Simulation summary

Compound, Space group, System, Functional, Result
Sr2MgBiSb, Cmc21, Fe on Mg's site, r²SCAN+rVV10 with HSE06 band edges, emission width at 300 K (electron capture at charge +1) 0.26 eV
tetragonal O2W, No. 136, -, r²SCAN+U, net magnetic moment 0.67 μB per atom